Computed values

Calculations on I abstraction from CH3CH2I* to give C2H5* and I* on Ru(0001) bearing 1.3 PhEt per nm² (1.59 nm² cell, PhEt: ethylbenzene) with optB88-vdW//rev-vdW-DF2 (remark: the same calculation in rev-vdW-DF2 missed its lab check on clean surfaces' barriers; the clean surface's cell may differ in width) yield a ΔETS relative to the clean surface (gas-phase reference for both) of 0.43 eV.
Calculations on the reaction (CH3)2NNH2* → N(CH3)2* + NH2* on Mo(110) precovered with 2.9 (CH3)3CN per nm² (1.75 nm² cell) with optB88-vdW//rev-vdW-DF2 (remark: the same calculation in rev-vdW-DF2 missed its lab check on clean surfaces' barriers; the clean surface's cell may differ in width) yield a ΔETS relative to the clean surface (gas-phase reference for both) of 1.23 eV.
Calculations on the reaction H2* + Cl* → HCl* + H* on Al-terminated RuAl(100) precovered with 5.6 Cl per nm² (1.07 nm² cell) with r²SCAN+rVV10//rev-vdW-DF2 (remark: the same calculation in rev-vdW-DF2 missed its lab check on clean surfaces' barriers; the search may have missed a lower arrangement of the layer; it binds differently on the clean surface; the clean surface's value is doubtful) yield a ΔETS relative to the clean surface (gas-phase reference for both) of 0.00 eV.
Calculations on the dissociation of adsorbed HCHO into CH2* and O* on Ir(111) bearing 1.9 hexafluoroacetylacetonate per nm² (1.61 nm² cell, hfac: hexafluoroacetylacetonate) with rev-vdW-DF2 (remark: this method missed its lab check on clean surfaces' barriers; the clean surface's cell may differ in width) yield a ΔETS relative to the clean surface (gas-phase reference for both) of 0.27 eV.
With r²SCAN+rVV10//rev-vdW-DF2, we obtain for the reaction Rh(CH2CHCHCH2)(Cp)* + O* → Rh(cyclo[CCHCHCHCH])(CH2CHCHCH2)* + OH* on Rh(111) precovered with 10.2 O per nm² (1.57 nm² cell) (remark: the same calculation in rev-vdW-DF2 missed its lab check on clean surfaces' barriers; the barrier may be too high, as the path starts above the reactants' lowest state; the slab's lower magnetic state isn't used; the clean surface's cell may differ in width; it binds differently on the clean surface) a ΔETS relative to the clean surface (gas-phase reference for both) of 2.50 eV.
Calculations on the reaction Al(CH3)2Cl* → Al(CH3)2* + Cl* on Al-terminated θ-CuAl2(001) precovered with 2.2 dmap per nm² (1.83 nm² cell, dmap: 1-dimethylamino-2-propoxide) with rev-vdW-DF2 (remark: this method missed its lab check on clean surfaces' barriers; the surface itself rearranges; getting through the layer probably has a higher barrier; it binds differently on the clean surface; the clean surface's cell may differ in width) yield a ΔETS relative to the clean surface (gas-phase reference for both) of 0.02 eV.
With RPBE//rev-vdW-DF2, we obtain for H loss from SiHCl3* to give SiCl3* and H* on the Si-terminated (112) facet of tetragonal-phase MoSi2 already carrying 8.1 Cl adatoms per nm² (1.24 nm² cell) (remark: the layer has a lower arrangement that the search missed; the surface itself rearranges; the layer rearranges into a higher form than its reference, and a lower one may exist; may include a further rebuilding of the surface; it binds differently on the clean surface) a ΔETS relative to the clean surface (gas-phase reference for both) of 2.73 eV.
With optB88-vdW//rev-vdW-DF2, we obtain for the decomposition of adsorbed Si3H8 to adsorbed SiH3SiH2SiH2 and adsorbed H on silicon-terminated NbSi2(10-12) with 13.7 preadsorbed silicon atoms per square nanometer (1.53 nm² cell) (remark: the same calculation in rev-vdW-DF2 missed its lab check on clean surfaces' barriers; the layer has a lower arrangement that the search missed; it binds differently on the clean surface) a ΔETS relative to the clean surface (gas-phase reference for both) of 1.12 eV.
Calculations on the reaction SiH2I2* → SiH2I* + I* on Co/Si-terminated CoSi(100) precovered with 3.2 Me-amd per nm² (1.56 nm² cell, Me-amd: N,N'-dimethylacetamidinate) with r²SCAN+rVV10//rev-vdW-DF2 (remark: the same calculation in rev-vdW-DF2 missed its lab check on clean surfaces' barriers; the layer has a lower arrangement that the search missed; the saddle has no imaginary mode on a rigid slab; the saddle is mainly another motion than the bond's breaking; the slab's lower magnetic state isn't used; it binds differently on the clean surface; the clean surface's cell may differ in width) yield a ΔETS relative to the clean surface (gas-phase reference for both) of 2.33 eV.
With rev-vdW-DF2, we obtain for the reaction H2* + O* → OH* + H* on Si-terminated Mo3Si(110) precovered with 14.8 Si per nm² (1.35 nm² cell) (remark: this method missed its lab check on clean surfaces' barriers; the layer has a lower arrangement that the search missed; the barrier may be too high, as the path starts above the reactants' lowest state; the surface itself rearranges; a lower path, on which other bonds change too, may exist; it binds differently on the clean surface) a ΔETS relative to the clean surface (gas-phase reference for both) of 0.83 eV.
With optB88-vdW//rev-vdW-DF2, we obtain for the dissociation of Si3H8* into SiH3SiH2SiH2* and H* on the Si-terminated C54 TiSi2(111) surface precovered with 15.4 F atoms/nm² (1.36 nm² cell) (remark: the same calculation in rev-vdW-DF2 missed its lab check on clean surfaces' barriers; the layer has a lower arrangement that the search missed; the surface itself rearranges; counts from the reactant's rearranged layer; may include a further rebuilding of the surface; it binds differently on the clean surface) a ΔETS relative to the clean surface (gas-phase reference for both) of 1.45 eV.
With RPBE//rev-vdW-DF2, we obtain for the reaction Ni(tmeda)Cl2* → Ni(tmeda)Cl* + Cl* on Ni/Si-terminated NiSi(111) precovered with 2.6 Si per nm² (1.54 nm² cell, tmeda: tetramethylethylenediamine) (remark: the surface itself rearranges; may be bound too weakly, as this method favours another spin; further bonds break past the saddle; it binds differently on the clean surface) a ΔETS relative to the clean surface (gas-phase reference for both) of 0.61 eV.
With rev-vdW-DF2, we obtain for the reaction Ni(EtCp)2* → Ni(EtCp)* + (EtCp)* on Al/Ni-terminated NiAl(110) precovered with 1.8 CH3CH(CH2)CH3 per nm² (1.64 nm² cell) (remark: this method missed its lab check on clean surfaces' barriers; DFT didn't follow the whole path; it binds differently on the clean surface; the clean surface's value is doubtful) a ΔETS relative to the clean surface (gas-phase reference for both) of 0.07 eV.